DFT results

Crystal & Symmetry & Case & Functional & Remark & Result \\
\hline
Co-Ni-Cu compound CoNiCu & Fmm2 & - & DFT (r2SCAN) & - & D(E) averaged from about 0.2 eV below to about 0.2 eV above E_F 0.832 states/eV per atom; average band velocity magnitude at E_F 3.695 10⁵ m/s; DOS spin polarization near E_F -64.90 %; maximum spin magnetic moment on a single atom 2.043 μB \\
GeSi₂N₄ & Pm & - & HSE06+D3(BJ) & - & theoretical E_g (direct) 5.504 eV \\
AlB₃N₄ & P4̄3m & +3% strain applied along the [111] axis & DFT-PBE & - & cell volume per atom 7.2 Å³/atom \\
PdPtSe2S2 & - & sheet, +2.25% uniaxial strain along a shortest lattice vector, other dimensions held & HSE06@PBE & - & EA 4.04 eV \\
SiTa & I4̄m2 & - & PET-OMAD-S (machine-learned potential) & - & cell volume per atom 16.4 Å³/atom \\
molybdenum rhenium sulfide MoReS₄ & P6̄m2 & external pressure of 0.5 GPa & r²SCAN+rVV10 & - & D(E) averaged from about 0.2 eV below to about 0.2 eV above E_F 0.536 states/eV per atom \\
lanthanum iron aluminum oxide La₂FeAlO₆ & P4/mmm & external pressure of 20 GPa & DFT-PBE & - & cell volume per atom 10.3 Å³/atom \\
ordered Zr₀.₅Ti₀.₅N & P6̄m2 & - & rSCAN & - & D(E) averaged from about 0.2 eV below to about 0.2 eV above E_F 0.279 states/eV per atom \\
Cu₂In₂SeS₃ & C2 & - & DFT (r2SCAN) & - & ΔE_f -0.63 eV per atom \\
Pb5HgTe6 & P-6m2 & - & MACE-MPA-0 (machine-learned potential) & - & ΔE_f -0.29 eV per atom \\
BaAlGeH & P3m1 & - & DFT-PBEsol & doubtful & mean clamped-ion dielectric constant 15.37; long-wavelength index of refraction (isotropic average) 3.921 \\
rock-salt NbC & Fm-3m & +2.4% biaxial strain in the (001) plane, other dimensions held & DFT-PBEsol & - & D(E) averaged from about 0.2 eV below to about 0.2 eV above E_F 0.383 states/eV per atom; average band velocity magnitude at E_F 7.844 10⁵ m/s; energy difference ΔE with respect to the unstrained lattice 30.08 meV/atom; average in-plane normal stress (+ tensile, − compressive) 17.44 GPa \\
cubic NaTaO3 & Pm-3m & +1% biaxial strain in the (001) plane & DFT (r2SCAN) & doubtful & reciprocal of the direction-averaged inverse hole effective mass 1.609 mₑ \\
CdZrO3 & R3c & - & B3LYP & - & theoretical E_g 4.65 eV \\
Zr-Cd compound ZrCd₂ & I4/mmm & +3% (001) biaxial strain & DFT-PBE & - & theoretical E_g 0.00 eV \\
Co₆B₂Pb₅ & P6̄2m & - & DFT-PBE & - & cell volume per atom 15.8 Å³/atom \\